DFT results

At the r2SCAN+rVV10 level, a surface O atom (bonded to Si, and to Si of the adsorbate; 0.3 Å below the adsorbate-free surface's top heavy atom) beside the adsorbed product of the step O-SiH3* + H2O2 → O-SiH2(OOH)* + H2 (earlier: SiH3(NiPr2) binds at O-H and loses NiPr2 as HNiPr2) on α-cristobalite SiO2(101) with 4.9 single silanols per nm² (coverage 0.61 per nm²) (remark: the product may have lower forms) shows an O–Si bond length of 1.61 Å and a d(O–Si_ads) of 1.62 Å. According to HSE06 at r2SCAN's lattice, the oxygen–fluorine complex (O_i–F_i) in zinc blende Si0.5Ge0.5 (space group F-43m) (an ordered alloy, charge +1, Cs symmetry) has a length of the O–Si bond at the defect center in a supercell of 64 lattice sites with single-k-point sampling of 1.605 Å and a length of the F–Si bond at the defect center in a supercell of 64 lattice sites with single-k-point sampling of 1.666 Å.